## single cobalt adatom on Cu(111) whose surface layer is a quarter Sb
r²SCAN+rVV10 results
remark: the added element's arrangement is assumed
energy change on exchange with a surface atom: -0.929 eV